First-principles data

transition-state theory on r²SCAN+rVV10 (no better than guessing on published processes) gives the initial uptake of (2,4-dimethylpentadienyl)(ethylcyclopentadienyl)ruthenium after the inhibitor butanal (100 Pa; a full layer wherever it stays) on adsorbate-free TiN(100) versus a-Si3N4 with coverages of 4.3 NH2 nm⁻² and 4.3 NH nm⁻² (precursor partial pressure 10 Pa) (remark: this method missed its lab check on sticking probabilities; first steps on ideal surfaces, not a film's selectivity; one patch of a glass that a learned potential made; the limits are for a further step that takes 1 s or no time; the slab has a lower form; this approach missed its lab check on selectivity; uptake on Si3N4 may be too low; uptake on TiN(100) may be too low) a lower limit of log10 of the uptake rate on TiN(100) over that on Si3N4 (150 °C) of -63.6 and a upper limit of log10 of the uptake rate on TiN(100) over that on Si3N4 (150 °C) of -55.9.